{"compound": "cubic Cs2NaAlF6(110) surface", "system": "film 6.1 angstroms in thickness", "method": "HSE06", "nearest-neighbor distance averaged over all atoms [Å]": 2.059, "height difference between the highest and lowest nuclei in the film [Å]": 5.114, "minimum interatomic distance [Å]": 1.767}